Compound & Symmetry & Case & Method & Remark & Result \\
\hline
a-HfO₂ functionalized with OH at 6.7 groups/nm² & - & N atom (bonded to 2 C and Si, and to Hf of the surface) of intact adsorbed SiMe2(NMe2)2, 0.84 nm⁻² coverage & r2SCAN ΔSCF on r2SCAN+rVV10 geometries & not checked against measurements; one small patch, and a learned potential made the glass & core-level N 1s binding-energy shift (relative to N bonded to 2 C and Si in gaseous SiMe2(NMe2)2) -0.34 eV; initial-state part of the N 1s shift (relative to N bonded to 2 C and Si in gaseous SiMe2(NMe2)2) 1.06 eV; final-state (screening) part of the N 1s shift (relative to N bonded to 2 C and Si in gaseous SiMe2(NMe2)2) -1.40 eV \\
sinoite (disilicon dinitride oxide) & - & N-N pair (NO–NO), charge 0, atom: N with 1 N at 1.57 Å and 2 Si at 1.75 to 1.76 Å, part of the defect & PBEsol ΔSCF on r2SCAN geometries & such values missed their lab check & core-level N 1s binding-energy shift (relative to the perfect crystal) 0.67 eV \\
bare Cu(111) slab & - & N atom (in C3H11AlN; bonded to 3 C and Al) of reacted AlH3(NMe3) (split into C3H11AlN (on Cu) and H (on Cu)), 1.14 nm⁻² coverage & RPBE ΔSCF on r2SCAN+rVV10 geometries & not checked against measurements; other products may be lower; the hole is probably overscreened in this small cell & core-level N 1s binding-energy shift (relative to N bonded to 3 C and Al in gaseous AlH3(NMe3), after adding the adsorbate-free surface's work function) -0.45 eV \\
α-quartz SiO₂(0001) surface at a geminal hydroxyl coverage of 9.7 nm⁻² & - & N atom (in C8H25N4Zr; bonded to 2 C and Zr; one of 3 alike) of reacted Zr(NMe2)4 (turned into C8H25N4Zr (with H from the slab, on O)), 0.70 nm⁻² coverage & PBEsol ΔSCF on r2SCAN+rVV10 geometries & not checked against measurements; other products may be lower & core-level N 1s binding-energy shift (relative to N bonded to 2 C and Zr in gaseous Zr(NMe2)4) -0.25 eV \\
beta-silicon nitride & - & silicon–nitrogen divacancy (VSi–VN), charge -3, on the N site with 3 Si at 1.73 Å, atom: N with 2 Si at 1.61 to 1.62 Å, 1.9 Å from the defect & HSE06 ΔSCF on r2SCAN geometries & such values missed their lab check & core-level N 1s binding-energy shift (relative to the same site in the perfect crystal) -4.11 eV; core-level N 1s binding-energy shift (relative to the mean over N's sites in the perfect crystal) -4.01 eV \\
p(2×2)-O/Ir(111) (0.25 ML, fcc hollow) & - & N atom (bonded to 2 C and Sn, and to Ir of the surface; one of 2 alike) of intact adsorbed Sn(NMe2)4, 0.98 nm⁻² coverage & PBEsol ΔSCF on r2SCAN+rVV10 geometries & not checked against measurements; partly dissociated, with a bond stretched by over 18% & core-level N 1s binding-energy shift (relative to N bonded to 2 C and Sn in gaseous Sn(NMe2)4, after adding the adsorbate-free surface's work function) 0.03 eV \\
Si3N4 on the polar faces of GaN & - & N atom (bonded to 2 Si at 1.61 to 1.64 Å with an angle of 142°; 2.7 Å from the defect's centre; 3.5 Å into the amorphous Si3N4 from the interface at the Ga face (0001) of GaN) at an N vacancy (charge 0; spin moment 1 μB; 5.1 Å into the amorphous Si3N4 from the interface at the Ga face (0001) of GaN) in a stack & HSE06 ΔSCF & atoms' shifts narrowly missed their lab check; one small model of the interface; the mean of any spin-split line; includes a wider rearrangement of the stack; atoms move off their sites; includes this model's interface dipole & core-level N 1s binding-energy shift (relative to the mean line inside the GaN without the defect) -1.88 eV \\
hexagonal gallium nitride & - & vacancy-P pair (VN–PN), charge -1, atom: N with 4 Ga at 1.89 to 1.99 Å, 3.4 Å from the defect & PBEsol ΔSCF on r2SCAN geometries & such values missed their lab check & core-level N 1s binding-energy shift (relative to the perfect crystal) -0.81 eV \\
amorphous Al₂O₃ film on amorphous Si₃N₄ & - & N atom (bonded to 3 Si at 1.67 to 1.74 Å; 5.7 Å into the amorphous Si3N4 from the interface) in a stack & PBEsol ΔSCF on HSE06 geometries & atoms' shifts narrowly missed their lab check; one small model of the interface & core-level N 1s binding-energy shift (relative to the mean line inside the amorphous Si3N4) -0.01 eV; initial-state part of the N 1s shift (relative to the mean line inside the amorphous Si3N4) 0.02 eV; final-state (screening) part of the N 1s shift (relative to the mean line inside the amorphous Si3N4) -0.03 eV \\
clean (001) face of TiSi₂ in the C54 structure & - & N atom (in C2H6N; bonded to 2 C, and to Ti of the surface) of reacted Ta(NMe2)5 (split into C8H24N4Ta (on Si and Ti) and C2H6N (on Ti)), 0.64 nm⁻² coverage & RPBE ΔSCF on r2SCAN+rVV10 geometries & not checked against measurements; the thin slab distorts; the surface is metastable, as it has a lower form; other products may be lower & core-level N 1s binding-energy shift (relative to N bonded to 2 C and Ta in gaseous Ta(NMe2)5, the mean over its unlike such atoms, after adding the adsorbate-free surface's work function) -1.49 eV \\
clean (100) surface of silicon with p(2×2) ordering of buckled dimers & - & N atom (bonded to 2 C and Al) of intact adsorbed Al(NMe2)3, 0.85 nm⁻² coverage & r2SCAN ΔSCF on r2SCAN+rVV10 geometries & not checked against measurements & core-level N 1s binding-energy shift (relative to N bonded to 2 C and Al in gaseous Al(NMe2)3) -0.08 eV; initial-state part of the N 1s shift (relative to N bonded to 2 C and Al in gaseous Al(NMe2)3) 1.17 eV; final-state (screening) part of the N 1s shift (relative to N bonded to 2 C and Al in gaseous Al(NMe2)3) -1.25 eV \\
(0001) face of ruthenium with 25% of its hcp hollows filled by oxygen in a 2×2 superstructure & - & N atom (bonded to 2 C and Zr; one of 2 alike) of intact adsorbed ZrCp(NMe2)3, 0.99 nm⁻² coverage & RPBE ΔSCF on r2SCAN+rVV10 geometries & not checked against measurements; the hole is probably overscreened in this small cell & core-level N 1s binding-energy shift (relative to N bonded to 2 C and Zr in gaseous ZrCp(NMe2)3, after adding the adsorbate-free surface's work function) 0.16 eV \\
wurtzite AlN & P63mc & interstitial Al, charge -1, atom: N with 4 Al at 1.82 to 1.87 Å, 3.4 Å from the defect & r2SCAN ΔSCF & such values missed their lab check & core-level N 1s binding-energy shift (relative to the perfect crystal) -1.03 eV; initial-state part of the N 1s shift (relative to the perfect crystal) -0.95 eV; final-state (screening) part of the N 1s shift (relative to the perfect crystal) -0.08 eV \\
O-terminated TiN(111) (1 ML of O on the sites of the next N layer, with H on one third of the O atoms) & - & N atom (in C6H16N, which has no bond to the surface; bonded to H and 3 C; donating an H bond to O) of reacted NEt3 (turned into C6H16N (with H from the slab, with no bond to the surface)), 1.08 nm⁻² coverage & r2SCAN ΔSCF on r2SCAN+rVV10 geometries & not checked against measurements; an idealized termination; other products may be lower; the hole is probably overscreened in this small cell; a charge-transfer final state, so the main line may lie higher & core-level N 1s binding-energy shift (relative to N bonded to 3 C in gaseous NEt3, after adding the adsorbate-free surface's work function) 2.09 eV; final-state (screening) part of the N 1s shift (relative to N bonded to 3 C in gaseous NEt3, after adding the adsorbate-free surface's work function) -1.41 eV \\
bare Mo(110) slab & - & N atom (bonded to 2 C and Hf) of intact adsorbed Hf(NMe2)4, 0.89 nm⁻² coverage & RPBE ΔSCF on r2SCAN+rVV10 geometries & not checked against measurements; the hole is probably overscreened in this small cell; a charge-transfer final state, so the main line may lie higher & core-level N 1s binding-energy shift (relative to N bonded to 2 C and Hf in gaseous Hf(NMe2)4, after adding the adsorbate-free surface's work function) -0.16 eV \\
clean RuAl(110) surface & - & N atom (in C2H7NSi; bonded to 2 C and Si, and to Al of the surface) of reacted SiH3(NMe2) (split into C2H7NSi (on Al and Ru) and 2 × H (on Ru)), 1.00 nm⁻² coverage & PBEsol ΔSCF on r2SCAN+rVV10 geometries & not checked against measurements; other products may be lower & core-level N 1s binding-energy shift (relative to N bonded to 2 C and Si in gaseous SiH3(NMe2), after adding the adsorbate-free surface's work function) -1.10 eV \\